First-principles data

[HSE06] wurtzite BeO, B–B complex (B_Be–B_Be) (remark: the host may rearrange around B_Be–B_Be(-4); B_Be–B_Be(-4) may not be converged; B_Be–B_Be(-6) has rearranged away from the named sites; some electrons of B_Be–B_Be(-6) may be the host's own; B_Be–B_Be(-6) may not be converged): (4-/6-) CTL above the VBM = 8.98 eV, (4-/6-) CTL below the CBM = 0.60 eV
[HSE06] monoclinic CuGaTeSe in Cc, Te vacancy: (2+/0) CTL above the VBM = 0.09 eV, (2+/0) CTL below the CBM = 1.27 eV, (0/-) CTL above the VBM = 0.99 eV, (0/-) CTL below the CBM = 0.37 eV, (-/2-) CTL above the VBM = 1.00 eV, (-/2-) CTL below the CBM = 0.36 eV